Ruddlesden-Popper Ba2ZrO4 [I4/mmm], Pd substituting for Zr, 1 in 5; PBEsol+DMFT; largest lasting magnetic moment of any d shell in the paramagnetic regime 0.000 μ_B; instantaneous d-shell moment (maximum over sites) 1.106 μ_B
VPt3 [P63/mmc], Ag substituting for Pt, 1 in 18; PBEsol+DMFT; largest lasting magnetic moment of any d shell in the paramagnetic regime 0.754 μ_B; instantaneous d-shell moment (maximum over sites) 2.011 μ_B
Ni6In2N (nickel indium nitride) [No. 225]; PBEsol+DMFT; largest lasting magnetic moment of any d shell in the paramagnetic regime 0.066 μ_B; instantaneous d-shell moment (maximum over sites) 1.024 μ_B
CsCl-type cobalt monosilicide [No. 221]; PBEsol+DMFT; largest lasting magnetic moment of any d shell in the paramagnetic regime 0.264 μ_B; instantaneous d-shell moment (maximum over sites) 1.314 μ_B
LiFeSn2O6 (lithium iron tin oxide) [No. 15]; PBEsol+DMFT (remark: not the ground state); largest lasting magnetic moment of any d shell in the paramagnetic regime 4.726 μ_B; instantaneous d-shell moment (maximum over sites) 4.752 μ_B
MgRhCoSi (magnesium rhodium cobalt silicide) [No. 216], Mg_{Co}⁰, 32-atom cell; PBEsol+DMFT; largest lasting magnetic moment of any d shell in the paramagnetic regime 0.260 μ_B; instantaneous d-shell moment (maximum over sites) 1.343 μ_B
Pd5CuAs (palladium copper arsenide) [No. 123], Al_{As}, 1 in 4; PBEsol+DMFT; largest lasting magnetic moment of any d shell in the paramagnetic regime 0.022 μ_B; instantaneous d-shell moment (maximum over sites) 0.704 μ_B
ScTiCu4Al2 intermetallic [No. 141], (110)-oriented surface, 4.3 Å film; PBEsol+DMFT; largest lasting magnetic moment of any d shell in the paramagnetic regime 0.606 μ_B; instantaneous d-shell moment (maximum over sites) 1.764 μ_B; QP mass enhancement 1.310
L21 TiCo2Al, Ta_{Co}, 12.5% Ta; PBEsol+DMFT; largest lasting magnetic moment of any d shell in the paramagnetic regime 0.418 μ_B; instantaneous d-shell moment (maximum over sites) 1.591 μ_B
sodium nickel dioxide [No. 59]; PBEsol+DMFT; largest lasting magnetic moment of any d shell in the paramagnetic regime 0.986 μ_B; instantaneous d-shell moment (maximum over sites) 1.325 μ_B
FePt4 intermetallic [No. 87], (110)-oriented surface, 4.3 Å film; PBEsol+DMFT; largest lasting magnetic moment of any d shell in the paramagnetic regime 2.969 μ_B; instantaneous d-shell moment (maximum over sites) 3.103 μ_B
InGaS3 (indium gallium sulfide) [No. 169], vanadium atom occupying a Ga lattice site, 1 in 6; PBEsol+DMFT; largest lasting magnetic moment of any d shell in the paramagnetic regime 2.001 μ_B; instantaneous d-shell moment (maximum over sites) 2.326 μ_B
manganese monoselenide [No. 166], V_{Se}⁰ (site 1 of 2), 24-atom cell; PBEsol+DMFT (remark: not the ground state); largest lasting magnetic moment of any d shell in the paramagnetic regime 4.207 μ_B; instantaneous d-shell moment (maximum over sites) 4.274 μ_B
RbMgMnCl6 [C2], (100) surface, 6.5 Å film; PBEsol+DMFT; largest lasting magnetic moment of any d shell in the paramagnetic regime 4.052 μ_B; instantaneous d-shell moment (maximum over sites) 4.139 μ_B
Rb2AgCrCl6 [R-3]; PBEsol+DMFT; largest lasting magnetic moment of any d shell in the paramagnetic regime 3.122 μ_B; instantaneous d-shell moment (maximum over sites) 3.282 μ_B
Hf2Co2Zn [Immm]; PBEsol+DMFT; largest lasting magnetic moment of any d shell in the paramagnetic regime 0.144 μ_B; instantaneous d-shell moment (maximum over sites) 1.413 μ_B; QP mass enhancement 1.193
TaCoNiAl intermetallic [No. 216], Nb_{Ta}, 1 in 8; PBEsol+DMFT; largest lasting magnetic moment of any d shell in the paramagnetic regime 0.388 μ_B; instantaneous d-shell moment (maximum over sites) 1.717 μ_B
YFeF6 (yttrium iron fluoride) [No. 12], 2D form, 2 layers; PBEsol+DMFT; largest lasting magnetic moment of any d shell in the paramagnetic regime 4.802 μ_B; instantaneous d-shell moment (maximum over sites) 4.820 μ_B
CuSiO3 [Pmma], Zn substituting for Cu, 1 in 8; PBEsol+DMFT (remark: not the ground state); largest lasting magnetic moment of any d shell in the paramagnetic regime 0.860 μ_B; instantaneous d-shell moment (maximum over sites) 0.938 μ_B
Nb2Mn3Al intermetallic [No. 194], (10-10)-oriented surface, 4.2 Å film; PBEsol+DMFT; largest lasting magnetic moment of any d shell in the paramagnetic regime 3.234 μ_B; instantaneous d-shell moment (maximum over sites) 3.446 μ_B
1T-niobium(IV) sulfide; PBEsol+DMFT; largest lasting magnetic moment of any d shell in the paramagnetic regime 0.163 μ_B; instantaneous d-shell moment (maximum over sites) 1.674 μ_B; QP mass enhancement 1.121
Y2CoNi3As4 [C222], Sn substituting for As (site 3 of 3), 1 in 12; PBEsol+DMFT; largest lasting magnetic moment of any d shell in the paramagnetic regime 0.625 μ_B; instantaneous d-shell moment (maximum over sites) 1.500 μ_B
Sc6Ru3Ir2 intermetallic [No. 71]; PBEsol+DMFT; largest lasting magnetic moment of any d shell in the paramagnetic regime 0.072 μ_B; instantaneous d-shell moment (maximum over sites) 1.417 μ_B; QP mass enhancement 1.033
MoNi7 intermetallic [No. 225], Ta_{Mo}, 1 in 4; PBEsol+DMFT; largest lasting magnetic moment of any d shell in the paramagnetic regime 0.420 μ_B; instantaneous d-shell moment (maximum over sites) 1.797 μ_B